Computed values

Formula & Space group & System & Method & Remark & Result \\
\hline
amorphous InGaZnO$_4$ generated with a cooling rate of 270 K/ps & - & Zn atom (bonded to 3 O; to 4 O without the defect; 2.54 Å from the defect) at interstitial H (charge -1; as a hydroxyl; nearest metals Ga at 2.4 Å, In at 2.5 Å, Zn at 2.5 Å, In at 2.8 Å and In at 2.8 Å) & HSE06 on r²SCAN geometries & such values missed their lab check; a learned potential made the glass; metals trap two of the electrons, and in HSE06 such forms are almost never as stable as charge +1; includes a lasting rearrangement of the glass & quadrupole coupling C_Q of ⁶⁷Zn 12.2 MHz \\
one N atom replacing one O atom in amorphous In-Ga-Zn oxide (In:Ga:Zn atomic ratio 2:1:2) & - & fourfold O site in the pristine host, with Zn at 1.96 Å and In at 2.10, 2.18 and 2.33 Å & HISS & a learned potential made the glass; not checked against measurements, and a related check on crystals missed; one site in one model; may include the glass's own relaxation; includes a lasting rearrangement of the glass & transition level below conduction band (+1/-1) 0.70 eV; transition level above valence band (+1/-1) 2.59 eV \\
clean AlN(10$\bar{1}$0) & - & etch step SOCl2(g) → Cl (on 1 Al) + SOCl (on 1 Al and 1 N) (SOCl2 breaking its S-Cl bond), 0.93 nm² supercell & r²SCAN+rVV10 & - & highest occupied level of the slab (before the step, relative to vacuum) -5.84 eV; lowest unoccupied level of the slab (before the step, relative to vacuum) -2.73 eV; change in the cell's outward dipole (with the products adsorbed, from the surface before the step) -0.44 e Å \\
interstitial F in amorphous In-Ga-Zn oxide (In:Ga:Zn = 1:1:2) & - & mean over sites, Fermi level at the conduction band minimum, against ½F2 & HISS & a learned potential made the glass; not checked against measurements & formation energy (charge -1) -3.79 eV \\
a-SiO$_2$ with a surface OH coverage of 4.1 per nm² & - & reaction Mo(CO)6 → Mo(CO)5* + CO at a full inhibitor layer of butyl(dimethylamino)dimethylsilane (bound by SiMe2(nBu)(NMe2) + H* → SiC6H15* + C2H7N; 2.1 per nm²), less one molecule per cell,, A = 1.45 nm², P = 10 Pa & transition-state theory on optB88-vdW//r²SCAN+rVV10 & not checked against measurements; one patch of a glass that a learned potential made; the slab has a lower form; with estimated vibrations & log10 of the net rate per site in s⁻¹, ignoring competing reactions (150 °C) -7.6; log10 of the net rate per site in s⁻¹, ignoring competing reactions (250 °C) -6.2; log10 of the net rate per site in s⁻¹, ignoring competing reactions (350 °C) -5.2 \\
S replacing Ti at the (011) twin boundary of C54-type TiSi$_2$ & - & solute coverage 0.88 nm⁻², axes a < b < c & r2SCAN meta-GGA & - & shortest S-Si distance 2.26 Å; shortest S-Ti distance 2.67 Å; Bader charge of the S solute -1.17 e; expansion normal to the boundary, relative to the clean one 0.04 Å \\
ordered Hf$_{0.5}$Zr$_{0.5}$O$_2$ & P$\bar{1}$ & lanthanum-for-zirconium substitution (LaZr), ordered alloy, under the most favorable growth conditions for the defect, Δμ_La = -8.08 eV and Δμ_Zr = -9.04 eV relative to the elemental phases & r²SCAN with HSE06 band edges + a polaron self-interaction correction & not checked against measurements & formation energy with Fermi level at valence band top (charge 0) 2.99 eV \\
dissociation step *MoO(OH)I$_2$ → *MoOI$_2$ + *OH on the (321) facet of Mo & - & - & RPBE//rev-vdW-DF2 & this method puts whole depositions too far uphill; a bond is so stretched that an adsorbate may be little more than its pieces & reaction energy (each species adsorbed separately) -0.74 eV \\
Dy-substituted GaN in the zinc blende structure, with a Dy cation site fraction of 8.33% & - & unstressed, disorder represented by a single Ga$_{44}$Dy$_4$N$_{48}$ quasirandom cell & r2SCAN meta-GGA & the same calculation in HSE06 missed its lab check; 4f levels left out & calculated band gap (counting any defect levels) 2.22 eV \\
Ga1 Mg1 & I4$_1$/a & cell and coordinates from the r²SCAN meta-GGA & HSE06 + Boltzmann transport with a constant mean free path & not checked against measurements & transverse orbital magnetoresistance Δρ/ρ (averaged over three axes, with field times mean free path at 100 T nm) 3.5 %; transverse orbital magnetoresistance Δρ/ρ (averaged over three axes, with field times mean free path at 1000 T nm) 63 %; longitudinal orbital magnetoresistance Δρ/ρ (averaged over three axes, with field times mean free path at 100 T nm) 2.1 %; longitudinal orbital magnetoresistance Δρ/ρ (averaged over three axes, with field times mean free path at 1000 T nm) 29 % \\
hafnon (hafnium silicate) & - & silicon on the hafnium site (SiHf), charge +2, spin 1, about C1 symmetry, nucleus: Si with 4 O at 1.57 to 1.67 Å, 3.29 Å from the atom with the most spin & HSE06 hybrid DFT & a lower, rearranged state exists & net spin on the atom (in its Voronoi cell) -0.014 electrons; net s spin on the atom (in its PAW sphere) -0.003 electrons; net p spin on the atom (in its PAW sphere) -0.010 electrons; net d spin on the atom (in its PAW sphere) -0.004 electrons \\
ordered Sc$_{0.125}$Al$_{0.875}$N & Cm & phosphorus-for-aluminum substitution (PAl), atomically ordered alloy, substitution at the 2a Wyckoff site, 4 neighbouring N atoms, average site–N distance 1.91 Å & DD-RSH-CAM & - & highest stable charge 2 e \\
adatom of O on free-standing monolayer MoS2 (2H) under 2% biaxial compression & - & - & dielectric-dependent range-separated hybrid r²SCAN & such values missed their lab check & transition level above valence band (0/-1) 2.85 eV; transition level below conduction band (0/-1) 0.17 eV; transition level relative to the vacuum level (0/-1) -3.73 eV \\
the reaction RuI3* → RuI2* + I* on Ru(0001) & - & - & rev-vdW-DF2 & this method missed its lab check & activation barrier from the adsorbed reactant 0.13 eV \\
one Rh atom on free-standing pristine monolayer GaSe & - & - & rev-vdW-DF2 on r²SCAN+rVV10 geometries & not checked against measurements; a trap on the path costs more to leave & barrier to pass through the sheet from where it lands 0.14 eV \\
the reaction SiH4* + I* → SiH3* + HI* on Si-terminated Mo3Si(110) & - & - & harmonic transition-state theory on optB88-vdW//rev-vdW-DF2 & the same calculation in rev-vdW-DF2 missed its lab check on barriers & log10 of the forward rate constant in s⁻¹ (200 °C, per site at unit coverages) -2.5; log10 of the forward rate constant in s⁻¹ (300 °C, per site at unit coverages) 0.4; log10 of the forward rate constant in s⁻¹ (400 °C, per site at unit coverages) 2.5; log10 of the backward rate constant in s⁻¹ (300 °C, per site at unit coverages) 9.6 \\
tin in place of an titanium atom in amorphous Ti$_{42}$C$_{17}$N$_{41}$ & - & mean of the per-site values & r2SCAN meta-GGA & a learned potential made the glass & Bader charge of Sn 1.67 e; Bader volume of Sn 13.4 Å³; magnetic moment of Sn 0.0 μB; distance from Sn to its nearest atom 2.07 Å \\
a-Ta$_2$O$_5$ with a surface OH coverage of 4.7 per nm² & - & reaction O-H* + HfCl4 → O-HfCl3* + HCl at a full inhibitor layer of acetylacetone (enol) (bound by Hacac + OH* → C5H7O2* + H2O; 3.1 per nm²), less one molecule per cell,, A = 1.27 nm², P = 10 Pa & transition-state theory on ωB97M-V//r²SCAN+rVV10 & not checked against measurements; from a constrained structure, not a true saddle; one patch of a glass that a learned potential made; the slab has a lower form; with estimated vibrations & log10 of the net rate per site in s⁻¹, ignoring competing reactions (150 °C) 1.7; log10 of the net rate per site in s⁻¹, ignoring competing reactions (250 °C) 3.7; log10 of the net rate per site in s⁻¹, ignoring competing reactions (350 °C) 4.1 \\
hydroxylated m-ZrO$_2$($\bar{1}$11) with 4.5 × 10¹⁴ bridging OH/cm² & - & reaction C3H9OSi* + H2O → C3H10OSi + OH* at a full inhibitor layer of (dimethylamino)trimethylsilane (bound by SiMe3(NMe2) + H* → SiC3H9* + C2H7N; 3.0 per nm²), 1.33 nm² surface unit cell & r²SCAN+rVV10 & - & H-O distance at the transition state (a bond that the reaction forms) 1.25 Å; O-Zr distance at the transition state (a bond that the reaction forms) 2.27 Å; O-H distance at the transition state (a bond that the reaction breaks) 1.19 Å; O-Zr distance at the transition state (a bond that the reaction breaks) 2.85 Å; lower bound on the transition state's imaginary frequency 639 cm-1; zero-point correction to the transition-state energy (relative to the separated reactants) 0.02 eV \\
pair of neutral B and V atoms in vacuum & - & lowest-energy electronic solution found, vs. two non-interacting atoms & scalar-relativistic ωB97M-V & not checked against measurements & interaction energy (0.35 Å apart) 733.6 eV; interaction energy (0.4 Å apart) 525.6 eV; interaction energy (0.45 Å apart) 389.3 eV; interaction energy (0.5 Å apart) 294.4 eV; interaction energy (0.6 Å apart) 169.6 eV; interaction energy (0.7 Å apart) 95.66 eV \\
palladium (Pd) & Fm$\bar{3}$m & N$_{i}$ diffusion, exposed to N$_2$ at 1 bar, extrapolated from infinite dilution, ignoring compound formation & RPBE + harmonic transition-state theory on rescaled r²SCAN geometries and vibrations & the same calculation in r2SCAN missed its lab check on diffusivities; run without spin, though r2SCAN would give the crystal moments & log10 of the permeability in atoms/(m s) (100 °C) -16.2; log10 of the permeability in atoms/(m s) (400 °C) -0.9; log10 of the permeability in atoms/(m s) (800 °C) 6.3 \\
free-standing HfO$_2$ slab (parent phase: monoclinic P21/c, orientation: (011), cation layers: 5) & - & bare surfaces & r²SCAN+rVV10 & the same calculation in HSE06 missed its lab check; the k-mesh can miss a band edge & ionisation energy (from the bulk band edge, face with the higher vacuum level) 7.01 eV; ionisation energy (from the bulk band edge, face with the lower vacuum level) 6.43 eV \\
Al(EtCp)(CH3) adsorbed on Al/Ni-terminated NiAl(110) & - & - & rev-vdW-DF2 & this method missed its lab check & formation energy (against Al(s), CH4(g) and H2(g)) 6.17 eV \\
wurtzite-structure Al$_{0.83}$Sc$_{0.17}$N with 16.7% of its cation sites occupied by In & - & unstressed, disorder represented by a single Al$_{32}$Sc$_8$In$_8$N$_{48}$ quasirandom cell & r²SCAN+rVV10 & not checked against measurements & lattice constant a 3.244 Å; lattice constant c 5.144 Å \\
Ir(111), with a quarter layer of O in fcc hollows (2×2) & - & surface O atom (bonded to Ir, and to C of the adsorbate; 0.8 Å above the adsorbate-free surface's top heavy atom) beside reacted acetic acid (split into C2H3O (on Ir and O) and OH (on Ir)), coverage 0.98 per nm² & r²SCAN+rVV10 & other products may be lower & bond length O-Ir 2.07 Å; bond length O-C (to the adsorbate) 1.27 Å \\
gaseous SiCl3(Me-amd) & - & name: trichloro(N,N'-dimethylacetamidinato)silane & ωB97M-V//ωB97X-D3(BJ) & - & C 2p share of the extra electron's orbital in the relaxed anion 46 %; N 2p share of the extra electron's orbital in the relaxed anion 25 %; H 1s share of the extra electron's orbital in the relaxed anion 9 %; C 2s share of the extra electron's orbital in the relaxed anion 5 %; Si 3p share of the extra electron's orbital in the relaxed anion 5 %; share of the extra electron's orbital in the relaxed anion that lies outside the free atoms' occupied shells 6 % \\
Pd9 Si2 & Pnma & - & rev-vdW-DF2 & not checked against measurements; counts from a falsely ferromagnetic state of an element & harmonic free energy of formation at 200 °C -0.445 eV/atom; harmonic free energy of formation at 300 °C -0.448 eV/atom; harmonic free energy of formation at 400 °C -0.450 eV/atom \\
a-HfO$_2$/a-InGa$_3$Zn$_2$O$_8$ interface with a nearby oxygen vacancy & - & 6.3 Å into the amorphous InGa3Zn2O8 from interface 1, total charge +2, reaction: H in the O vacancy + H on a nearby anion → the vacancy + H2 & r2SCAN meta-GGA & one path at one site in one model; the H2 is bound to the site; the end was held apart, and is no minimum; not checked against measurements & reaction energy (final less initial state) 1.16 eV \\
GaN & P63mc & wurtzite structure, in shear on (11-20) along [0001], other stresses relaxed & RPBE & not checked against measurements; in r2SCAN an instability sets in before the peak & engineering shear strain at the peak stress 38.5 % \\
dissociation step *CF$_3$C(O)O → *CF$_3$ + *CO$_2$ on the (111) facet of Rh & - & - & optB88-vdW//rev-vdW-DF2 & the same calculation in rev-vdW-DF2 missed its lab check & activation barrier from the adsorbed reactant 1.86 eV \\
the gas-phase dissociative electron attachment e⁻ + VH2 → VH + H⁻ & - & - & B2GP-PLYP-D3(BJ)//ωB97X-D3(BJ) & not checked against measurements & thermochemical threshold energy at 0 K 1.92 eV \\
an isolated pair of neutral Pt and Hg atoms & - & lowest electronic state found, relative to the separate atoms & scalar-relativistic LDA & not checked against measurements; lacks spin-orbit coupling, which matters here & interaction energy (1.2 Å apart) 147.1 eV; interaction energy (1.3 Å apart) 94.57 eV; interaction energy (1.4 Å apart) 60.39 eV; interaction energy (1.5 Å apart) 38.13 eV; interaction energy (1.6 Å apart) 23.60 eV; interaction energy (1.8 Å apart) 7.905 eV \\